Calculated properties

compound & symmetry & method & ε″ (interband, 3 eV) & ε″ (interband, 5 eV) \\
\hline
Mg4NiRh & I422 & DFT (r2SCAN) & 13 & 3.7 \\